DFT results

crystal, symmetry, system, functional, result
orthorhombic Pb2SnS3, Immm, +1.5% (010) biaxial strain, BLYP, energy difference ΔE with respect to the unstrained lattice 4.299 meV per atom; mean in-plane stress σ∥ (positive = tensile) 1.601 GPa
cubic ScPdNi4, F-43m, -3% [110] uniaxial strain, SevenNet-0 (machine-learned potential), energy difference ΔE with respect to the unstrained lattice 5.316 meV per atom; axial stress under uniaxial loading (tensile positive) -4.487 GPa
rhombohedral Al5P3BiSb, R3m, +3.6% [1-100]/[0001] shear strain, HISS, energy difference ΔE with respect to the unstrained lattice 3.449 meV per atom; shearing stress (τ) 1.270 GPa
tetragonal Pb2SeTe, P4/nmm, +0.8% (001) biaxial strain, DFT (r2SCAN), energy difference ΔE with respect to the unstrained lattice 1.595 meV per atom; mean in-plane stress σ∥ (positive = tensile) 0.969 GPa
cubic antiperovskite Sr3SnO, -, -1.2% (001) biaxial strain, hybrid DFT (HSE06), energy difference ΔE with respect to the unstrained lattice 3.335 meV per atom
triclinic NiO2F2, P-1, -1.2% [010] uniaxial strain, vdW-DF, energy difference ΔE with respect to the unstrained lattice 0.354 meV per atom; axial stress under uniaxial loading (tensile positive) -0.800 GPa
MgZnO2, P4/mmm, +0.5% uniaxial strain along [110], DFT (r2SCAN), energy difference ΔE with respect to the unstrained lattice 0.133 meV per atom; axial stress under uniaxial loading (tensile positive) 0.980 GPa
chalcopyrite-type CuPN2, -, -0.8% (110) biaxial strain, r²SCAN+D3(BJ), energy difference ΔE with respect to the unstrained lattice 1.682 meV per atom; mean in-plane stress σ∥ (positive = tensile) -3.595 GPa
tetragonal LiCd2GaS4, I-42m, +3% (001) biaxial strain, DFT (PBEsol), energy difference ΔE with respect to the unstrained lattice 5.268 meV per atom; mean in-plane stress σ∥ (positive = tensile) 1.243 GPa
rhombohedral Ga2NP, R3m, -3% (0001) biaxial strain, DFT (r2SCAN), energy difference ΔE with respect to the unstrained lattice 22.70 meV per atom; mean in-plane stress σ∥ (positive = tensile) -8.140 GPa
palmierite-type Ba3Nb2O8, -, -2.4% (0001) biaxial strain, DFT (r2SCAN), energy difference ΔE with respect to the unstrained lattice 6.586 meV per atom; mean in-plane stress σ∥ (positive = tensile) -2.611 GPa
tetragonal perovskite barium titanate, -, -2.4% (110) biaxial strain, SOGGA, energy difference ΔE with respect to the unstrained lattice 14.91 meV per atom; mean in-plane stress σ∥ (positive = tensile) -8.104 GPa
trigonal In4Al2AsSb5, P3m1, -1% (0001) biaxial strain, PET-OMat-S (machine-learned potential), energy difference ΔE with respect to the unstrained lattice 1.897 meV per atom; mean in-plane stress σ∥ (positive = tensile) -0.909 GPa
alpha-gallium telluride, -, "+4.5% uniaxial deformation along [010], cell otherwise fixed", r²SCAN+D3(BJ), energy difference ΔE with respect to the unstrained lattice 13.84 meV per atom; axial stress under uniaxial loading (tensile positive) 3.062 GPa
AlB3P2As2, P3m1, +1% biaxial strain in the (0001) plane, GFN1-xTB (tight binding), energy difference ΔE with respect to the unstrained lattice 2.425 meV per atom; mean in-plane stress σ∥ (positive = tensile) 2.656 GPa
perovskite potassium tantalate, -, +1.8% [001]/[110] shear strain, BLYP, energy difference ΔE with respect to the unstrained lattice 1.297 meV per atom; shearing stress (τ) 1.783 GPa